{"compound": "beta-germanium nitride", "space_group": "P6_3/m, No. 176", "method": "M06-SX", "computed Eg [eV]": 4.31}